First-principles data

Formula & System & Theory & Remark & Result \\
\hline
protonolysis channel of the gas-phase RhCl3 + CH3CH(CH3)OH reaction leading to Rh(CH3CH(CH3)O)Cl2 + HCl & - & ωB97X-D3(BJ) & a ground state's spin is unsure & Rh-Cl distance (reacting bond in the first reactant) 2.16 Å; Rh-Cl Mayer bond order (reacting bond in the first reactant) 1.09; Hirshfeld charge on the Rh in the first reactant 0.47 e \\
the product complex of the gas-phase ligand exchange RhCl3 + BBr3 → RhBrCl2 + BBr2Cl & singlet & ωB97X-D3(BJ) & - & Rh-Cl distance (bond that the reaction breaks) 4.40 Å; Rh-Cl Mayer bond order (bond that the reaction breaks) 0.00; B-Br distance (bond that the reaction breaks) 2.11 Å; B-Br Mayer bond order (bond that the reaction breaks) 0.78; Rh-Br distance (bond that the reaction forms) 2.36 Å; Rh-Br Mayer bond order (bond that the reaction forms) 0.87 \\
vapor-phase conversion of RhCl(CO)2 and SiF4 into RhF(CO)2 and SiClF3 by exchange of ligands & - & ωB97X-D3(BJ) & - & Rh-Cl distance (reacting bond in the first reactant) 2.24 Å; Rh-Cl Mayer bond order (reacting bond in the first reactant) 0.84; Hirshfeld charge on the Rh in the first reactant 0.27 e; Si-F distance (reacting bond in the second reactant) 1.57 Å; Si-F Mayer bond order (reacting bond in the second reactant) 1.20; Hirshfeld charge on the Si in the second reactant 0.69 e \\
vapor-phase conversion of Rh(C2H5)Cl2 and Zn(C2H5)2 into Rh(C2H5)2Cl and Zn(C2H5)Cl by exchange of ligands & - & ωB97X-D3(BJ) & a ground state's spin is unsure & Rh-Cl distance (reacting bond in the first reactant) 2.20 Å; Rh-Cl Mayer bond order (reacting bond in the first reactant) 0.96; Hirshfeld charge on the Rh in the first reactant 0.39 e \\